According to r²SCAN, a (110)-cut slab of Hf2RhZn (~9 Å thick, outermost Rh replaced by Ir) has a computed VBM–CBM gap of 0.00 eV.